First-principles data

Q: What does hybrid DFT (HSE06) give for NbPt2 in No. 71 ((001) in-plane biaxial strain of +1.6%, no out-of-plane cell relaxation)?
A: The calculated VBM–CBM gap is 0.00 eV.